Calculated properties

Q: What does optB88-vdW//r²SCAN+rVV10 give for the reaction HfCl4 → HfCl3* + Cl* at a full inhibitor layer of butanal (bound by butanal → C4H7O* + ½ H2; 5.6 per nm²), less one molecule per cell, on bare TiN(100) surface (1.78 nm² supercell) (remark: not checked against measurements; from a constrained structure, not a true saddle; other bonds change too; the top may be a constrained point on the way into the layer)?
A: The transition-state energy (relative to the separated reactants) is 0.06 eV and the shift of the transition-state energy by the inhibitor (inhibited less uninhibited surface, each at its best site) is 1.90 eV.

Q: What does rev-vdW-DF2//r²SCAN+rVV10 give for the reaction Ru(EtCp)2 → C14H17Ru* + H* (by C-H scission; Ru(EtCp)2 = bis(ethylcyclopentadienyl)ruthenium) at a full inhibitor layer of aniline (bound by aniline → C6H6N* + ½ H2; 3.9 per nm²) on bare Cu(100) slab (1.01 nm² supercell) (remark: not checked against measurements)?
A: The transition-state energy (relative to the separated reactants) is 2.20 eV, the shift of the transition-state energy by the inhibitor (inhibited less uninhibited surface, each at its best site) is 1.91 eV and the reaction energy (from the separated reactants to the adsorbed products) is 1.84 eV.